Computed values

formula & case & functional & remark & soft-mode frequency along the a axis [cm⁻¹] & b-axis soft-mode frequency [cm⁻¹] & soft-mode wavenumber along c [cm⁻¹] & Δε$_{soft}$/ε$_{ion}$ along a & fraction of the b-axis ionic permittivity due to the soft mode & soft-mode share of the c-axis lattice permittivity \\
\hline
SrSnO$_{3}$ crystallized in a perovskite lattice & P21/c phase, (111) film, biaxial strain of +2%, a ≤ b ≤ c in pseudocubic notation & r²SCAN+rVV10 & this method missed its lab check; r2SCAN+rVV10 missed a lab check of how strain shifts anatase's soft mode & 143 & 143 & 138 & 0.15 & 0.15 & 0.27 \\
anatase TiO$_{2}$ supercell of 8 formula units with 2 La and 1 Mo substituting for Ti & stress-free P1 structure, lowest-energy arrangement identified, parent anatase axes, a ≤ b & LDA & the same calculation in r2SCAN+rVV10 missed its lab check; the anatase cell is probably only metastable; the anatase cell is partly reconstructed & 214 & 255 & 129 & 0.13 & 0.16 & 0.14 \\
Ruddlesden-Popper-type Sr$_{3}$Ti$_{2}$O$_{7}$ & (001) thin film, +0.5% in-plane biaxial strain, I4/mmm, ideal Ruddlesden-Popper setting with a ≤ b & PBEsol & the same calculation in r2SCAN+rVV10 missed its lab check; r2SCAN+rVV10 missed a lab check of how strain shifts anatase's soft mode & 61 & 61 & 191 & 0.49 & 0.49 & 0.32 \\
perovskite-type SrZrO$_{3}$ in which calcium replaces 4 of the strontium atoms in 8 formula units & single SQS, zero stress, space group Pm, pseudocubic axes a ≤ b ≤ c & PBEsol & the same calculation in r2SCAN+rVV10 missed its lab check; the perovskite cell's tilts and polarity may come from its cation order; the cell is polar, so this may be a frozen ferroelectric's response & 59 & 158 & 172 & 0.12 & 0.15 & 0.11 \\
anatase TiO2 with 1 Bi for Ti and 1 Ta for Ti in 8 formula units & lowest arrangement found, stress-free, space group P1, the ideal anatase cell's axes a ≤ b & r²SCAN+rVV10 & this method missed its lab check; the cell is polar, so this may be a frozen ferroelectric's response & 138 & 130 & 229 & 0.14 & 0.12 & 0.12 \\
anatase TiO$_{2}$ supercell of 16 formula units with 1 N and 1 F substituting for O & minimum-energy arrangement among those tried, cell and ions relaxed to zero stress, Pmm2, a ≤ b along the undistorted anatase axes & LDA & the same calculation in r2SCAN+rVV10 missed its lab check & 248 & 175 & 340 & 0.45 & 0.12 & 0.48 \\
SrHfO$_{3}$ crystallized in a perovskite lattice & (111) film at 0% biaxial strain, space group Pnma, pseudocubic axes a ≤ b ≤ c & r²SCAN+rVV10 & this method missed its lab check; r2SCAN+rVV10 missed a lab check of how strain shifts anatase's soft mode & 131 & 135 & 135 & 0.24 & 0.12 & 0.12 \\
CaZrO$_{3}$ crystallized in a perovskite lattice & space group Pnma, zero stress, pseudocubic axes with a ≤ b ≤ c & PBEsol & the same calculation in r2SCAN+rVV10 missed its lab check & 87 & 174 & 174 & 0.61 & 0.17 & 0.17 \\